YOF (yttrium oxide fluoride) (space group Pnma), O monovacancy (V_{O}) by DD-RSH-CAM => trap level E_t − E_v (2+/+) 4.84 eV, trap depth E_c − E_t (2+/+) 3.67 eV, trap level E_t − E_v (+/0) 5.71 eV, trap depth E_c − E_t (+/0) 2.80 eV
K5AuP2 (space group P63/mmc), C-on-P substitution (C_{P}) by r2SCAN+rVV10 with HSE06 band edges => trap level E_t − E_v (+/0) 0.60 eV, trap depth E_c − E_t (+/0) 0.63 eV
Sn5(BF4)F9 (space group P21/c), In-on-Sn substitution (In_{Sn}), Wyckoff position 4e at (0.38, 0.16, 1.0) by r2SCAN+rVV10 with HSE06 band edges => zero-phonon line for electron capture in charge state 0 3.16 eV, E_rel (e⁻ capture at q = 0) 1.63 eV, average vibrational quantum for electron capture by a centre of charge 0 45 meV, lower limit of the Huang-Rhys parameter for electron capture at q = 0 36.3, classical NMP barrier (e⁻ capture, initial charge state 0) 0.36 eV, PL band maximum ħω_max for radiative capture of a CBM electron in charge state 0 1.53 eV
cubic antiperovskite Sr3SnO, La-on-Sr substitution (La_{Sr}), defect formation energy minimized over growth conditions by r2SCAN+rVV10 with HSE06 band edges => formation energy E_f of the defect with charge +1 for a Fermi level at the top of the valence band -0.05 eV, formation energy E_f of the defect with charge 0 for a Fermi level at the top of the valence band 0.11 eV